DFT results

[ωB97M-V//ωB97X-D3(BJ)] gaseous HfBr2, name: hafnium dibromide (remark: spin-contaminated): change in the cation's energy on relaxing from the neutral's geometry = -0.55 eV, change in the anion's energy on relaxing from the neutral's geometry = -0.08 eV